Simulation summary

Hf2PtSe3Te3 in Cm, sheet, 1 layer by r2SCAN+D3(BJ)+SOC (remark: doubtful: the cells may differ in a second way, such as a distortion that only some of them made, so their differences needn't come from the stated change) → ionization potential (IP) 4.74 eV
orthorhombic CaInBr3 in Cmcm, (0 1 0) slab, 13.8 Å slab by DFT-PBEsol → ionization potential (IP) 5.65 eV
ZnGeN2 in I-42d, (110) surface, 8.0 Å film by DFT-PBEsol → ionization potential (IP) 5.85 eV
rhombohedral CuGePS in R3m, (11-20) slab, 7.5 Å slab by r2SCAN+rVV10+SOC → ionization potential (IP) 5.27 eV
YFeO3 orthoferrite, (0 0 1) slab, 10.3 Å slab by DFT-r2SCAN (remark: doubtful) → ionization potential (IP) 4.32 eV
monoclinic CsPdBr3 in C2/m, (0 1 0) slab, 16.1 Å slab by mBEEF → ionization potential (IP) 6.68 eV
orthorhombic Cd3Zn2S5 in Imm2, (1 0 0) slab, 5.9 Å slab by HSE12s → ionization potential (IP) 6.62 eV
SiS2, free-standing 2D crystal by mBEEF → ionization potential (IP) 7.04 eV